First-principles data

compound & space group & case & theory & mean density of states in a window of roughly ±0.4 eV centred on EF [states/eV per atom] \\
\hline
Mg5Ni & P-62m & neutral Mg vacancy (next to 9 Mg and 3 Ni), 36-atom cell & MN12-SX & 0.378 \\